Relaxed structures from a DFT study of the gas-phase oxygen transfer Ir(hfac)(CO) + N2O → IrO(hfac)(CO) + N2; hfac: hexafluoroacetylacetonate

They can include metastable forms and fragments. Learned potentials proposed many of the starting structures.

A free molecule (6 C, 6 F, 1 H, 1 Ir and 4 O atoms, triplet), relaxed in ωB97X-D3(BJ):
18
pbc="F F F"
Ir -0.436 0.269 2.252
C -0.346 1.794 3.354
O -0.287 2.724 4.002
O -0.95 -0.741 3.606
O -0.509 -1.347 0.985
C -0.249 -1.369 -0.246
C 0.156 -0.306 -1.064
H 0.342 -0.49 -2.119
C 0.329 0.981 -0.558
O 0.159 1.381 0.632
C 0.788 2.113 -1.502
F -0.112 3.105 -1.499
F 1.962 2.605 -1.082
F 0.941 1.689 -2.764
C -0.41 -2.778 -0.864
F -0.182 -2.776 -2.186
F 0.456 -3.624 -0.293
F -1.651 -3.231 -0.655

A free molecule (6 C, 6 F, 1 H, 1 Ir and 4 O atoms, singlet), relaxed in ωB97X-D3(BJ):
18
pbc="F F F"
Ir 2.052 0.03 1.064
C 2.851 1.262 2.228
O 3.326 2.014 2.934
O 3.44 -1.037 1.127
O 0.368 1.188 0.904
C -0.677 0.939 0.223
C -0.937 -0.164 -0.581
H -1.889 -0.226 -1.102
C -0.003 -1.203 -0.74
O 1.135 -1.304 -0.221
C -0.359 -2.405 -1.646
F -1.563 -2.263 -2.221
F 0.554 -2.533 -2.615
F -0.374 -3.53 -0.92
C -1.742 2.049 0.357
F -2.082 2.202 1.643
F -2.853 1.771 -0.34
F -1.246 3.21 -0.092

The reactants' complex (6 C, 6 F, 1 H, 1 Ir, 2 N and 4 O atoms, singlet), relaxed in ωB97X-D3(BJ):
20
pbc="F F F"
Ir -0.426 -0.215 1.746
C -0.321 -1.423 3.128
O -0.257 -2.173 3.992
O -0.563 1.159 0.229
C -0.136 0.982 -0.946
C 0.502 -0.145 -1.469
H 0.812 -0.137 -2.511
C 0.757 -1.287 -0.702
O 0.485 -1.501 0.512
C 1.463 -2.493 -1.356
F 2.595 -2.778 -0.697
F 1.777 -2.261 -2.64
F 0.667 -3.571 -1.312
C -0.39 2.199 -1.86
F 0.102 2.023 -3.096
F 0.18 3.294 -1.338
F -1.709 2.423 -1.967
N -1.327 1.131 2.865
N -1.836 1.954 3.415
O -2.376 2.818 4.009
